Compound; Case; Functional; Remark; Result
heavily doped ZnSe (F-43m) with 3.12% substitution of Zn by Li ([Li] = 6.9×10²⁰ cm⁻³); neutral dopants on a regular lattice, r2SCAN cell of the dopant-free crystal, SOC off; LAK on r2SCAN geometries; not checked against measurements; "EF depth below EV (undoped host in the RBA, same hole density p) 0.141 eV; DOS at the Fermi level in the rigid-band approximation (undoped host, same hole density) 7.4e+21 per eV per cm³"
ZnSe (space group F-43m) doped with N to 1.4×10²¹ cm⁻³ (6.25% substitution of Se); neutral dopants on a regular lattice, r2SCAN cell of the dopant-free crystal, SOC off; LAK on r2SCAN geometries; not checked against measurements; VBM position above EF in the charged, jellium-compensated undoped cell with the same hole count 0.219 eV
γ-InSe (R3m) with Zn on 6.25% of the In sites (1.1×10²¹ cm⁻³); bulk layered crystal, periodic array of neutral dopants, site beside 3 Se and 1 In (in its layer's lower half, along z), at the undoped r2SCAN+rVV10 lattice, site symmetry 3m, no spin-orbit coupling; LAK on r2SCAN+rVV10 geometries; "not checked against measurements; another form is close in energy, and other methods may prefer it"; "EF depth below EV (undoped host in the RBA, same hole density p) 0.462 eV; DOS at the Fermi level in the rigid-band approximation (undoped host, same hole density) 4.1e+21 per eV per cm³"
2H-MoS2 (P63/mmc) with Ta on 3.12% of the Mo sites (5.8×10²⁰ cm⁻³); bulk layered crystal, periodic array of neutral dopants, at the undoped r2SCAN+rVV10 lattice, no spin-orbit coupling; TASK on r2SCAN+rVV10 geometries; not checked against measurements; "E_VBM − EF 0.305 eV; CBM position above EF 1.486 eV"
MoS₂ (2H polytype, P63/mmc) containing 5.8×10²⁰ P atoms per cm³ on 1.56% of its S lattice sites; layered bulk crystal, periodic neutral dopants, pristine r2SCAN+rVV10 cell, no SOC; r2SCAN on r2SCAN+rVV10 geometries; not checked against measurements; VBM position above EF in the charged, jellium-compensated undoped cell with the same hole count 0.320 eV
heavily doped AlAs (F-43m) with 3.12% substitution of As by C ([C] = 6.8×10²⁰ cm⁻³); neutral dopants on a regular lattice, r2SCAN cell of the dopant-free crystal, SOC off; r2SCAN meta-GGA; not checked against measurements; "EF depth below EV (undoped host in the RBA, same hole density p) 0.144 eV; DOS at the Fermi level in the rigid-band approximation (undoped host, same hole density) 7e+21 per eV per cm³"
heavily doped SiGe (F-43m) with 1.56% substitution of Ge by Be ([Be] = 3.7×10²⁰ cm⁻³); ordered-alloy model without spin-orbit coupling, periodic arrangement of neutral dopant atoms, undoped bulk r2SCAN cell dimensions; r2SCAN meta-GGA; not checked against measurements; "E_VBM − EF 0.272 eV; CBM position above EF 0.980 eV"
AlAs (space group F-43m) doped with Ge to 1.4×10²¹ cm⁻³ (6.25% substitution of As); neutral dopants on a regular lattice, r2SCAN cell of the dopant-free crystal, SOC off; r2SCAN meta-GGA; not checked against measurements; "EF depth below EV (undoped host in the RBA, same hole density p) 0.228 eV; DOS at the Fermi level in the rigid-band approximation (undoped host, same hole density) 9e+21 per eV per cm³"
AlSb (space group F-43m) doped with C to 1.1×10²¹ cm⁻³ (6.25% substitution of Sb); regular array of uncharged dopant atoms, r2SCAN+rVV10-optimized cell of the undoped host, spin-orbit effects omitted; HSE06 on r2SCAN geometries; not checked against measurements; VBM position above EF in the charged, jellium-compensated undoped cell with the same hole count 0.280 eV
heavily doped AlAs (F-43m) with 3.12% substitution of Al by Zn ([Zn] = 6.8×10²⁰ cm⁻³); neutral dopants on a regular lattice, r2SCAN cell of the dopant-free crystal, SOC off; r2SCAN meta-GGA; not checked against measurements; "EF depth below EV (undoped host in the RBA, same hole density p) 0.144 eV; DOS at the Fermi level in the rigid-band approximation (undoped host, same hole density) 7e+21 per eV per cm³"
heavily doped GaAs (F-43m) with 3.12% substitution of Ga by Ca ([Ca] = 6.9×10²⁰ cm⁻³); neutral dopants on a regular lattice, r2SCAN cell of the dopant-free crystal, SOC off; r2SCAN meta-GGA; not checked against measurements; "E_VBM − EF 0.160 eV; CBM position above EF 1.075 eV"
AlSb (space group F-43m) doped with Cd to 1.1×10²¹ cm⁻³ (6.25% substitution of Al); regular array of uncharged dopant atoms, r2SCAN+rVV10-optimized cell of the undoped host, spin-orbit effects omitted; TASK on r2SCAN geometries; not checked against measurements; VBM position above EF in the charged, jellium-compensated undoped cell with the same hole count 0.283 eV